Simulation summary

amorphous Si3N4 with NH2 and NH surface densities of 4.3 and 4.3 nm⁻², respectively, O atom (in O2; bonded to O, and to Si of the surface) of reacted O2 (split into O (on N) and O (on Si)), adsorption density 0.86 nm⁻² by r2SCAN ΔSCF on r2SCAN+rVV10 geometries (remark: not checked against measurements; one small patch, and a learned potential made the glass; the surface is metastable, as it has a lower form; other products may be lower; less sure, as electrons probably drifted into a level that the hole pulls down) -> core-level O 1s binding-energy shift (relative to O bonded to 2 H in gaseous H2O) -5.45 eV, final-state (screening) part of the O 1s shift (relative to O bonded to 2 H in gaseous H2O) -4.54 eV
amorphous Al2O3 film on amorphous InGaZn4O7, O atom (bonded to 3 Al at 1.76 to 1.80 Å; 1.9 Å into the amorphous Al2O3 from the interface) in a stack by r2SCAN ΔSCF on HSE06 geometries (remark: atoms' shifts narrowly missed their lab check; one small model of the interface; includes this model's interface dipole) -> core-level O 1s binding-energy shift (relative to the mean line inside the amorphous InGaZn4O7) 1.38 eV
amorphous mixed oxide of indium, gallium and zinc in the atomic proportions 4:2:3, O atom (neighbours In at 2.07 Å (which has 5 O), In at 2.12 Å (6 O), In at 2.14 Å (6 O)), undefected host, quenched structure no. 3 by HSE06 ΔSCF on r2SCAN geometries (remark: not checked against measurements; a learned potential made the glass) -> core-level O 1s binding-energy shift (relative to its element's mean in the defect-free film) -0.75 eV
α-Al2O3, Mg-vacancy pair (Mg_Al–V_O), charge -1, atom: O with 3 Al at 1.81 to 1.92 Å and 1 Mg at 1.96 Å, 2.0 Å from the defect by PBEsol ΔSCF on r2SCAN geometries (remark: such values missed their lab check) -> core-level O 1s binding-energy shift (relative to the perfect crystal) -0.91 eV
MIM structure with a monoclinic HfO2(010) dielectric, TiN(001) electrodes and 7.5 × 10¹⁴ cm⁻² of excess O, O atom (bonded to 2 Ti at 1.87 to 1.98 Å and 1 Hf at 2.03 Å; 1.6 Å into the monoclinic HfO2(010) from the electrode's outer plane) in a stack by r2SCAN ΔSCF (remark: atoms' shifts narrowly missed their lab check; one small model of the interface; the shift's zero is unsure by a few tenths of an eV) -> core-level O 1s binding-energy shift (relative to the mean line 3 to 5.5 Å from the metal in the monoclinic HfO2(010)) -0.82 eV
monoclinic InGaZnO4 (P2/m, no. 10), Zn-site Li, Ga and Zn ordered in rows, charge -1, atom: O with 2 Ga at 1.87 Å, 1 Li at 2.02 Å and 1 Zn at 2.25 Å, 2.0 Å from the defect by PBEsol ΔSCF on r2SCAN geometries (remark: such values missed their lab check) -> core-level O 1s binding-energy shift (relative to the same site in the perfect crystal) -0.75 eV, core-level O 1s binding-energy shift (relative to the mean over O's sites in the perfect crystal) -0.48 eV
α-cristobalite SiO2(101) with 4.9 single silanols per nm², O atom (in C4H11OSi; bonded to C and Si; accepting 2 H bonds from O) of the adsorbed product of the step O-H* + SiMe3(OEt) → O-SiMe2(OEt)* + CH4, coverage 0.61 per nm² by PBEsol ΔSCF on r2SCAN+rVV10 geometries (remark: not checked against measurements; the product may have lower forms) -> core-level O 1s binding-energy shift (relative to O bonded to C and Si in gaseous SiMe3(OEt)) 0.98 eV
amorphous mixed oxide of indium, gallium and zinc in the atomic proportions 10:1:1, O atom (neighbours In at 2.11 Å (which has 5 O), In at 2.23 Å (4 O), In at 2.25 Å (5 O), In at 2.34 Å (5 O); 2.09 Å from the defect) at an O vacancy (charge +2; the missing O was bonded to 4 In; nearest metals In at 2.1 Å, In at 2.3 Å, In at 2.7 Å, In at 2.9 Å and In at 3.2 Å) by LAK ΔSCF on r2SCAN geometries (remark: not checked against measurements; a learned potential made the glass; without the cell's charged background, about 0.2 eV higher per unit of positive charge) -> core-level O 1s binding-energy shift (relative to its element's mean in the defect-free film) 0.65 eV
clean monoclinic HfO2(001) slab, O atom (in CH3O; bonded to C, and to Hf of the surface; accepting an H bond from O) of reacted MeOH (split into CH3O (on Hf) and H (on O)), adsorption density 0.95 nm⁻² by r2SCAN ΔSCF on r2SCAN+rVV10 geometries (remark: not checked against measurements; the surface is metastable, as it has a lower form; other products may be lower) -> core-level O 1s binding-energy shift (relative to O bonded to H and C in gaseous MeOH) -2.13 eV, initial-state part of the O 1s shift (relative to O bonded to H and C in gaseous MeOH) 0.67 eV, final-state (screening) part of the O 1s shift (relative to O bonded to H and C in gaseous MeOH) -2.80 eV
pristine rutile TiO2(110), O atom (in ClMoO2; bonded to Mo) of the adsorbed product of the step MoO2Cl2 → MoO2Cl* + Cl*, adsorption density 0.87 nm⁻² by PBEsol ΔSCF on r2SCAN+rVV10 geometries (remark: not checked against measurements; the product may have lower forms) -> core-level O 1s binding-energy shift (relative to O bonded to Mo in gaseous MoO2Cl2) -1.77 eV
wurtzite ZnO, Zn-site Mo, charge +4, atom: O with 1 Mo at 1.81 Å and 2 Zn at 2.17 Å, 1.8 Å from the defect by HSE06 ΔSCF on r2SCAN geometries (remark: such values missed their lab check) -> core-level O 1s binding-energy shift (relative to the perfect crystal) 3.19 eV
amorphous mixed oxide of indium, gallium and zinc in the atomic proportions 2:3:1, O atom (neighbours Ga at 1.85 Å (which has 4 O), In at 2.09 Å (5 O), In at 2.17 Å (5 O); 2.74 Å from the defect) at an O vacancy holding one H (charge -1; as H on metal; the missing O was bonded to 2 In, 1 Ga and 1 Zn; nearest metals In at 1.5 Å, In at 1.8 Å, In at 2.6 Å, In at 2.8 Å and Ga at 3.4 Å) by r2SCAN ΔSCF (remark: not checked against measurements; a learned potential made the glass; metals trap two of the electrons, and in HSE06 such forms are almost never as stable as charge +1; without the cell's charged background, about 0.2 eV higher per unit of positive charge) -> core-level O 1s binding-energy shift (relative to its element's mean in the defect-free film) 0.32 eV
Al2O3 on GaN(0001), O atom (bonded to 2 Al at 1.69 to 1.71 Å with an angle of 98°; 2.9 Å from the defect's centre; 5.1 Å into the amorphous Al2O3 from the interface at the Ga face (0001) of GaN) at an O vacancy (charge +2; 4.8 Å into the amorphous Al2O3 from the interface at the Ga face (0001) of GaN) in a stack by r2SCAN ΔSCF on HSE06 geometries (remark: atoms' shifts narrowly missed their lab check; one small model of the interface; the glass has partly ordered; includes a wider rearrangement of the stack) -> core-level O 1s binding-energy shift (relative to the same atom without the defect) -0.45 eV
SiO2 on Si(110), O atom (bonded to 2 Si at 1.61 to 1.64 Å with an angle of 137°; 2.6 Å from the defect's centre; 5.4 Å into the amorphous SiO2 from the interface) at an O vacancy (charge 0; 4.7 Å into the amorphous SiO2 from the interface) in a stack by HSE06 ΔSCF (remark: atoms' shifts narrowly missed their lab check; one small model of the interface) -> core-level O 1s binding-energy shift (relative to the same atom without the defect) -0.31 eV
Al2O3 on the cation-terminated In0.5Ga0.5As(001) surface, O atom (bonded to 1 Al at 1.78 Å, 1 Ga at 1.86 Å and 1 In at 2.14 Å; 0.3 Å into the In0.5Ga0.5As from the interface) in a stack by r2SCAN ΔSCF on HSE06 geometries (remark: atoms' shifts narrowly missed their lab check; one small model of the interface; the alloy is an ordered stand-in; includes this model's interface dipole) -> core-level O 1s binding-energy shift (relative to the mean line inside the amorphous Al2O3) -1.28 eV
amorphous mixed oxide of indium, gallium and zinc in the atomic proportions 2:2:1, O atom (neighbours Ga at 1.79 Å (which has 4 O), In at 2.16 Å (5 O), In at 2.21 Å (5 O)), undefected host, quenched structure no. 5 by HSE06 ΔSCF on r2SCAN geometries (remark: not checked against measurements; a learned potential made the glass) -> core-level O 1s binding-energy shift (relative to its element's mean in the defect-free film) 0.02 eV
monoclinic ZrO2 (P21/c), interstitial H, charge +1, atom: O with 1 H at 0.98 Å, 3 Zr at 2.21 to 2.30 Å and 1 O at 2.61 Å, 1.0 Å from the defect by HSE06 ΔSCF on r2SCAN geometries (remark: such values missed their lab check; r2SCAN's shift here is over 25% off that measured for like bonds) -> core-level O 1s binding-energy shift (relative to the same site in the perfect crystal) 2.48 eV, core-level O 1s binding-energy shift (relative to the mean over O's sites in the perfect crystal) 2.23 eV
amorphous indium-gallium oxide (2:1 In:Ga), O atom (of a hydroxyl; neighbours In at 2.17 Å (which has 6 O), In at 2.21 Å (6 O), In at 2.34 Å (6 O); H at 1.007 Å; 1.01 Å from the defect) at interstitial H (charge -1; as a hydroxyl; nearest metals In at 2.4 Å, In at 2.6 Å, In at 2.7 Å, In at 2.8 Å and Ga at 3.1 Å) by LAK ΔSCF on r2SCAN geometries (remark: a learned potential made the glass; metals trap two of the electrons, and in HSE06 such forms are almost never as stable as charge +1; without the cell's charged background, about 0.2 eV higher per unit of positive charge) -> core-level O 1s binding-energy shift (relative to its element's mean in the defect-free film) 1.43 eV
amorphous mixed oxide of indium, gallium and zinc in the atomic proportions 1:3:2, O atom (neighbours Ga at 1.83 Å (which has 4 O), Ga at 1.87 Å (5 O), Ga at 1.96 Å (5 O)), undefected host, quenched structure no. 1 by LAK ΔSCF on r2SCAN geometries (remark: not checked against measurements; a learned potential made the glass) -> core-level O 1s binding-energy shift (relative to its element's mean in the defect-free film) -0.08 eV
Al2O3 (amorphous) between the (110) faces of two tungsten electrodes, O atom (bonded to 1 Al at 1.77 Å and 1 W at 1.89 Å with an angle of 150°; 2.3 Å into the amorphous Al2O3 from the electrode's outer plane) in a stack by r2SCAN ΔSCF (remark: atoms' shifts narrowly missed their lab check; one small model of the interface; the stack has a lower, rebuilt form; the shift's zero is unsure by a few tenths of an eV) -> core-level O 1s binding-energy shift (relative to the mean line 3 to 5.5 Å from the metal in the amorphous Al2O3) -1.36 eV
amorphous Al2O3 on amorphous InGa3Zn2O8, O atom (bonded to 1 H at 0.98 Å and 2 Al at 1.78 to 1.87 Å; bonded to the added H; 2.4 Å into the amorphous Al2O3 from the interface) at an O vacancy with added 2 H (charge +4; 1.1 Å into the amorphous Al2O3 from the interface) in a stack by HSE06 ΔSCF (remark: atoms' shifts narrowly missed their lab check; one small model of the interface; includes a wider rearrangement of the stack; atoms move off their sites; the passivant doesn't stay bonded at the defect; includes this model's interface dipole) -> core-level O 1s binding-energy shift (relative to the mean line inside the amorphous InGa3Zn2O8 without the defect) 3.60 eV
amorphous indium-zinc oxide (1:3 In:Zn), O atom (neighbours Zn at 1.94 Å (which has 4 O), Zn at 1.96 Å (3 O), Zn at 2.16 Å (5 O), In at 2.27 Å (6 O); 2.52 Å from the defect) at an O vacancy (charge +2; the missing O was bonded to 1 In and 3 Zn; nearest metals Zn at 2.1 Å, In at 2.2 Å, Zn at 2.3 Å, Zn at 2.4 Å and In at 3.4 Å) by r2SCAN ΔSCF (remark: not checked against measurements; a learned potential made the glass; includes a lasting rearrangement of the glass; without the cell's charged background, about 0.2 eV higher per unit of positive charge) -> core-level O 1s binding-energy shift (relative to its element's mean in the defect-free film) 0.08 eV
amorphous mixed oxide of indium, gallium and zinc in the atomic proportions 3:1:1, O atom (neighbours Zn at 2.00 Å (which has 4 O), In at 2.10 Å (5 O), In at 2.16 Å (6 O), In at 2.53 Å (6 O)), undefected host, quenched structure no. 4 by LAK ΔSCF on r2SCAN geometries (remark: not checked against measurements; a learned potential made the glass) -> core-level O 1s binding-energy shift (relative to its element's mean in the defect-free film) -0.22 eV
bare Cu(111), O atom (in CO; bonded to C) of the adsorbed product of the step Mo(CO)6 → Mo(CO)5* + CO*, coverage 1.14 per nm² by PBEsol ΔSCF on r2SCAN+rVV10 geometries (remark: not checked against measurements; the product may have lower forms) -> core-level O 1s binding-energy shift (relative to O bonded to C in gaseous hexacarbonylmolybdenum, after adding the adsorbate-free surface's work function) -3.45 eV